Formula, Space group, System, Functional, Remark, Result
AsAl3N3Sb, Cm, -, MACE-MPA-0 (machine-learned potential), -, lowest zone-center optical phonon frequency (negative if imaginary) 61.17 cm^-1
AgIn2Ni, P21/m, -, PBEsol, -, lowest zone-center optical phonon frequency (negative if imaginary) 56.12 cm^-1
OSc4Zr, C2/c, -, SevenNet-0 (machine-learned potential), -, lowest zone-center optical phonon frequency (negative if imaginary) -242.4 cm^-1
C5H8N4O4, Cc, -, rVV10, -, lowest zone-center optical phonon frequency (negative if imaginary) 61.56 cm^-1
Zn2Hg2S3Te, R3m, -, PET-MAD-S 1.6 (machine-learned potential), -, lowest zone-center optical phonon frequency (negative if imaginary) 23.28 cm^-1
NiB4, R-3m, -, PET-OMat-S (machine-learned potential), -, lowest zone-center optical phonon frequency (negative if imaginary) 267.9 cm^-1
ScZnAlSn, Pmmm, -, HSE12s, -, lowest zone-center optical phonon frequency (negative if imaginary) 100.5 cm^-1
CrK2Se2, Ibam, -, PBEsol, not the ground state, lowest zone-center optical phonon frequency (negative if imaginary) -63.76 cm^-1
GaMg4Pt2Sn, P-6m2, -, MACE-MPA-0 (machine-learned potential), -, lowest zone-center optical phonon frequency (negative if imaginary) 53.59 cm^-1
Cu3Mg4Ru, P4/mmm, -, SevenNet-0 (machine-learned potential), -, lowest zone-center optical phonon frequency (negative if imaginary) 55.35 cm^-1
Zr4PbSiN2, P2/m, -, r2SCAN, -, lowest zone-center optical phonon frequency (negative if imaginary) -57.66 cm^-1
C4CrTi3, R-3m, -, SevenNet-0 (machine-learned potential), -, lowest zone-center optical phonon frequency (negative if imaginary) 112.7 cm^-1
CuHSe, Ama2, -, PET-OMAD-S (machine-learned potential), -, lowest zone-center optical phonon frequency (negative if imaginary) 76.28 cm^-1
Ta5Ni, C2/m, -, PET-OMat-S (machine-learned potential), -, lowest zone-center optical phonon frequency (negative if imaginary) 98.51 cm^-1
CS14, R-3m, at 1.5 GPa, rVV10, -, lowest zone-center optical phonon frequency (negative if imaginary) 37.36 cm^-1
C3H5AuClN, P21/m, at 1 GPa, MACE-MPA-0+D3(BJ) (machine-learned potential), -, lowest zone-center optical phonon frequency (negative if imaginary) 34.64 cm^-1
Al5N3As2, I4/mmm, -, PBEsol, -, lowest zone-center optical phonon frequency (negative if imaginary) -243.6 cm^-1; power reflection coefficient at 589 nm 34.88 %; optical constant k at λ = 589 nm 1.235; n(193 nm) 1.871
Y2Ni4AlSi3, P-4m2, -, PET-OMat-S (machine-learned potential), -, lowest zone-center optical phonon frequency (negative if imaginary) 108.0 cm^-1
Nb4Ni3Rh, Pmmm, -, PBEsol, -, lowest zone-center optical phonon frequency (negative if imaginary) 97.59 cm^-1
wurtzite ZnS, P63mc, -1.5% biaxial strain in the (11-20) plane, PBEsol, -, lowest zone-center optical phonon frequency (negative if imaginary) 65.57 cm^-1
Sr2ZnGeN, P21/m, -, PET-OMat-S (machine-learned potential), -, lowest zone-center optical phonon frequency (negative if imaginary) 54.06 cm^-1
C3MoTa3W2, P3m1, -, PBEsol, -, lowest zone-center optical phonon frequency (negative if imaginary) 60.58 cm^-1
O4TaTi, P2/c, -, PBEsol, -, lowest zone-center optical phonon frequency (negative if imaginary) 60.89 cm^-1
C12H16NiO2S8, P-1, at 4 GPa, rVV10, -, lowest zone-center optical phonon frequency (negative if imaginary) 62.73 cm^-1